Computed values

## Hf₃ZrC₂N₂ [R3m], (112̄0)-oriented surface, slab thickness = 8.1 Å
HLE17 results
computed band gap: 0.00 eV

## KZnAsO₄ [C2]
DFT-HSE06 results
computed band gap: 5.14 eV

## Cs2TlSb [Imm2]
WC results
remark: doubtful: the gap is so narrow that the bands may be crossed or inverted
computed band gap: 0.02 eV

## Ba4BiI5 [Immm], (100) surface, 10.3 Å film
BEEF-vdW results
computed band gap: 0.70 eV